- monoclinic Sr7Mn4O15 (P2_1/c, no. 14): r2SCAN+U shifted to the HSE06 gap refractive index for 589 nm light polarised parallel to the b-axis 2.16, refractive index for 589 nm light polarised at an angle of 35° to the a-axis 2.17, principal index of refraction at λ = 589 nm with vibration direction 33° from c 2.23
- Ca4Te3Br2 (C2/m): r2SCAN+rVV10 shifted to the HSE06 gap principal index of refraction at λ = 589 nm with vibration direction 55° from c 2.20, refractive index for 589 nm light polarised at an angle of 22° to the a-axis 2.31, refractive index for 589 nm light polarised parallel to the b-axis 2.33
- orthorhombic BaBeBr4 (Pnna, no. 52): r2SCAN+rVV10 shifted to the HSE06 gap refractive index for 589 nm light polarised parallel to the a-axis 1.87, refractive index for 589 nm light polarised parallel to the b-axis 1.85, RI at 589 nm (along c) 1.84
- triclinic C4H6CdClN2O4P (P-1, no. 2): r2SCAN+rVV10 shifted to the HSE06 gap principal index of refraction at λ = 589 nm with vibration direction 53° from c 1.65, refractive index at 589 nm in a direction 54° from the b axis 1.82, principal index of refraction at λ = 589 nm with vibration direction 37° from c 1.91
- K3Bi2PaO9 (P-3m1): r2SCAN shifted to the HSE06 gap refractive index at 589 nm (E ⊥ c) 2.42, RI at 589 nm (along c) 2.43
- hexagonal LiBa2AgP2 (P-6m2, no. 187): r2SCAN+rVV10 shifted to the HSE06 gap refractive index at 589 nm (E ⊥ c) 3.94, RI at 589 nm (along c) 3.58
- MgPH (C2): r2SCAN shifted to the HSE06 gap refractive index n for 589 nm light polarised almost normal to the a–b plane 2.47, refractive index for 589 nm light polarised parallel to the b-axis 2.51, refractive index for 589 nm light polarised at an angle of 9° to the a-axis 2.54
- TlZnSbF6 (P3): r2SCAN shifted to the HSE06 gap refractive index at 589 nm (E ⊥ c) 1.72, RI at 589 nm (along c) 1.67
- LiBi(CO3)2 (R-3): r2SCAN shifted to the HSE06 gap refractive index at 589 nm (E ⊥ c) 2.04, RI at 589 nm (along c) 1.78
- tetragonal CsKCa2As2 (P4mm, no. 99): r2SCAN+rVV10 shifted to the HSE06 gap refractive index at 589 nm (E ⊥ c) 2.73, RI at 589 nm (along c) 2.72
- orthorhombic CeBr3Cl (Imma, no. 74): r2SCAN+rVV10 shifted to the HSE06 gap refractive index for 589 nm light polarised parallel to the a-axis 2.37, refractive index for 589 nm light polarised parallel to the b-axis 2.64, RI at 589 nm (along c) 2.15
- monoclinic LiNb7O12 (P2_1/c, no. 14): r2SCAN shifted to the HSE06 gap refractive index for 589 nm light polarised at an angle of 6° to the a-axis 2.13, refractive index n for 589 nm light polarised almost normal to the a–b plane 2.82, refractive index for 589 nm light polarised parallel to the b-axis 3.09
- monoclinic TiS2Cl2 (C2/m, no. 12): r2SCAN+rVV10 shifted to the HSE06 gap principal index of refraction at λ = 589 nm with vibration direction 17° from c 2.50, refractive index for 589 nm light polarised at an angle of 40° to the a-axis 2.68, refractive index for 589 nm light polarised parallel to the b-axis 2.79
- BaMgS2 (Pnma): r2SCAN+rVV10 shifted to the HSE06 gap refractive index for 589 nm light polarised parallel to the a-axis 2.16, refractive index for 589 nm light polarised parallel to the b-axis 2.18, RI at 589 nm (along c) 2.18
- CaY2SnO6 (R3): r2SCAN shifted to the HSE06 gap refractive index at 589 nm (E ⊥ c) 1.93, RI at 589 nm (along c) 1.89
- triclinic Gd5Co2O12 (P1, no. 1): r2SCAN+U shifted to the HSE06 gap refractive index for 589 nm light polarised at an angle of 5° to the a-axis 2.31, RI at 589 nm (along c) 2.71, refractive index at 589 nm nearly normal to the ac plane 3.28
- triclinic C26H38N4NiO4 (P-1, no. 2): r2SCAN+rVV10 shifted to the HSE06 gap refractive index at 589 nm in a direction 34° from the b axis 1.59, refractive index for 589 nm light polarised at an angle of 35° to the a-axis 1.88, principal index of refraction at λ = 589 nm with vibration direction 17° from c 1.97
- CaBi4Ti4O15 (Cmc21): r2SCAN shifted to the HSE06 gap refractive index for 589 nm light polarised parallel to the a-axis 2.41, refractive index for 589 nm light polarised parallel to the b-axis 2.45, RI at 589 nm (along c) 2.39
- orthorhombic HfGeTe4 (Cmc2_1, no. 36): r2SCAN+rVV10 shifted to the HSE06 gap refractive index for 589 nm light polarised parallel to the a-axis 4.28, refractive index for 589 nm light polarised parallel to the b-axis 3.79, RI at 589 nm (along c) 4.71
- monoclinic Rb2PuBr4F2 (C2/m, no. 12): r2SCAN+rVV10 shifted to the HSE06 gap principal index of refraction at λ = 589 nm with vibration direction 49° from c 1.71, refractive index for 589 nm light polarised at an angle of 38° to the a-axis 1.83, refractive index for 589 nm light polarised parallel to the b-axis 1.93
- monoclinic C10H16Cl6 (C2/c, no. 15): r2SCAN+rVV10 shifted to the HSE06 gap RI at 589 nm (along c) 1.61, refractive index for 589 nm light polarised parallel to the a-axis 1.70, refractive index for 589 nm light polarised parallel to the b-axis 1.72
- trigonal PaPdGeH (P3m1, no. 156): r2SCAN shifted to the HSE06 gap refractive index at 589 nm (E ⊥ c) 3.72, RI at 589 nm (along c) 3.54
- tetragonal La4Si2O7S3 (I4_1/amd, no. 141): r2SCAN shifted to the HSE06 gap refractive index at 589 nm (E ⊥ c) 2.21, RI at 589 nm (along c) 2.20
- orthorhombic Na3Eu(CO3)3 (Ama2, no. 40): r2SCAN shifted to the HSE06 gap refractive index for 589 nm light polarised parallel to the a-axis 1.75, refractive index for 589 nm light polarised parallel to the b-axis 1.70, RI at 589 nm (along c) 1.63
- NaAg2AsO4 (I-42m): r2SCAN shifted to the HSE06 gap refractive index at 589 nm (E ⊥ c) 1.96, RI at 589 nm (along c) 1.97
- rhombohedral V2Mo2O11 (R-3m, no. 166): r2SCAN+rVV10 shifted to the HSE06 gap refractive index at 589 nm (E ⊥ c) 3.31, RI at 589 nm (along c) 3.16
- monoclinic K2Cd2Te2S (C2/m, no. 12): r2SCAN+rVV10 shifted to the HSE06 gap principal index of refraction at λ = 589 nm with vibration direction 5° from c 2.50, refractive index n for 589 nm light polarised nearly normal to the b–c plane 2.58, refractive index for 589 nm light polarised parallel to the b-axis 2.67
- orthorhombic Ba2GaAsTe5 (Pnma, no. 62): r2SCAN+rVV10 shifted to the HSE06 gap refractive index for 589 nm light polarised parallel to the a-axis 3.32, refractive index for 589 nm light polarised parallel to the b-axis 3.85, RI at 589 nm (along c) 3.92
- orthorhombic SrCaMgSbAs (Cmc2_1, no. 36): r2SCAN+rVV10 shifted to the HSE06 gap refractive index for 589 nm light polarised parallel to the a-axis 3.47, refractive index for 589 nm light polarised parallel to the b-axis 3.49, RI at 589 nm (along c) 3.32
- monoclinic C4H10Cl2CuN2O4 (C2/c, no. 15): r2SCAN+rVV10 shifted to the HSE06 gap refractive index for 589 nm light polarised parallel to the b-axis 1.63, refractive index for 589 nm light polarised at an angle of 8° to the a-axis 1.65, refractive index n for 589 nm light polarised almost normal to the a–b plane 1.75
- NaNb6O15F (Amm2): r2SCAN shifted to the HSE06 gap refractive index for 589 nm light polarised parallel to the a-axis 2.49, refractive index for 589 nm light polarised parallel to the b-axis 2.28, RI at 589 nm (along c) 2.29
- trigonal KNaPdF6 (P312, no. 149): r2SCAN shifted to the HSE06 gap refractive index at 589 nm (E ⊥ c) 1.55, RI at 589 nm (along c) 1.53